Simulation summary

Calculations on La$_2$InH (P4/nmm) (spin-orbit: if heavy) with linear response in r2SCAN (remark: relaxed again to a volume 9% larger than its try's) yield an electron-phonon coupling λ in r2SCAN, with any correction for spin-orbit coupling of 0.27. With a fit to the RPA's screening (on r2SCAN's bands), we obtain for Ga15P5Se11 (Cm) an inverse range of the screening of 1.21 Å⁻¹. With DFT-r2SCAN, we obtain for Al$_5$Nb$_3$O$_{12}$ (P$\bar{3}$c1) a formation energy of -2.95 eV/atom. Calculations on half-Heusler ScNiSb (F-43m) (temperature: 300, bands: hse06, carriers: holes, doping: 19) with AMSET without the carriers' screening of phonons (r2SCAN's bands fitted to HSE06's, with spin-orbit coupling) yield a Seebeck coefficient with 10¹⁹ holes per cm³ at 300 K by AMSET of 254 μV/K, a peak power factor with holes at 300 K by AMSET of 27.8 μW/(cm K²), a peak power factor with holes at 300 K by AMSET along the best axis of 27.8 μW/(cm K²), a ratio of the best axis's peak power factor with holes at 300 K by AMSET to the worst axis's at that doping of 1.0 and a peak figure of merit with holes at 300 K for an assumed lattice of 0.54. With r2SCAN+rVV10, we obtain for VTe2 (C2/m) (remark: the magnetic order is undecided) a largest atomic moment of 1.56 μB, a magnetisation of 0.20 T, a size of the spin polarisation at Fermi level of 57 % and a lead of parallel spins over the best other order of 3 meV per magnetic atom. Calculations on Li2BaNd2Sc2Te6 (R-3m) with DFT-r2SCAN yield a width of the hyperbolic range of photon energy of 0.54 eV, a chroma C* of 23, a lightness L* of 43, a redness a* of 21, a yellowness b* of -10 and a least plasma energy over polarisations of 0.77 eV. Calculations on the (0001) surface of HfAs$_2$Se$_2$ (R$\bar{3}$m) with r2SCAN+rVV10 yield a surface energy of 0.15 J/m2. With DFT-r2SCAN, we obtain for Mg$_2$HgCdS$_4$ (I$\bar{4}$2m) a density of 4.23 g/cm³, an energy above competing phases of 26 meV/atom and a cohesive energy of 3.16 eV/atom.